Calculated properties

## H₂O₂ on Si(111) terminated by one Cl atom per surface Si atom, 0.87 intact molecules per nm²
r2SCAN+rVV10 results
remark: at best metastable, as a reacted form is lower in r2SCAN+rVV10
shortest non-bonded adsorbate H to surface Cl distance: 2.62 Å
largest change in O–H bond distance upon adsorption: 0.003 Å
largest change in oxygen-oxygen bond length on adsorption: 0.000 Å